TaW2ReP4 in C2, no. 5 | MS-B86bl | DOS near EF (about ±0.2 eV) 0.413 states/eV per atom
W3MoN4 in Pm, no. 6 | LDA | DOS near EF (about ±0.2 eV) 0.680 states/eV per atom
BaAgSn3 in I4mm, no. 107, lattice parameters set to BaCuSn3 values | PBEsol | DOS near EF (about ±0.2 eV) 0.235 states/eV per atom
Pt2CuAl3 in P-3m1, no. 164 | TM | DOS near EF (about ±0.2 eV) 0.210 states/eV per atom
Sc2TiRh3 in P4/mmm, no. 123 | LDA | DOS near EF (about ±0.2 eV) 0.693 states/eV per atom
V2WMo in Fm-3m, at 3 GPa | SG4 | DOS near EF (about ±0.2 eV) 0.733 states/eV per atom | Fermi-surface average of vF 6.158 10⁵ m/s
ZrRhNiCu in Pmmm, no. 47, +1.5% [001] uniaxial strain | PBEsol | DOS near EF (about ±0.2 eV) 0.265 states/eV per atom | Fermi-surface average of vF 3.217 10⁵ m/s | strain energy per atom 1.593 meV atom⁻¹ | applied uniaxial stress (σ > 0 for tension) 2.667 GPa
CaAu in Cmcm | r2SCAN+SOC | DOS near EF (about ±0.2 eV) 0.589 states/eV per atom | Fermi-surface average of vF 5.074 10⁵ m/s